Simulation summary

Formula; System; Theory; Remark; Result
clean Ni(111); ordered monolayer of the phosphonic acid C12H24F3O3P (R-PO(OH)2 → RPO3H* + ½ H2, R = 12,12,12-trifluorododecyl), 3.21 molecules/nm², 1 per cell; BEEF-vdW on rev-vdW-DF2 geometries; not checked against measurements; "reaction energy per molecule (from the uncoated surface and the gas, negative if favourable) -1.90 eV; work function of the uncoated surface 5.28 eV"
otherwise H-covered Ge(001)-2×1; "reaction PH2* + H* → PH* + H2(g) (elimination from an adsorbed fragment; the group's H leaves with the other site's H) at the two atoms of one dimer (Ge-PH2 and Ge-H), 2.56 nm² cell"; HSE06-D3(BJ)//r2SCAN+rVV10; "not checked against measurements; the path's product lies well above the lowest"; reverse barrier (from the adsorbed products) 0.06 eV